Calculated properties

compound  symmetry  functional  result
Mg3Zr2O7  No. 36  MACE-MPA-0 (machine-learned potential)  lowest Γ-point phonon frequency excluding acoustic modes (imaginary reported as negative) -94.11 1/cm
Ga5P3As2  No. 44  r2SCAN  V/N 21.2 A^3/atom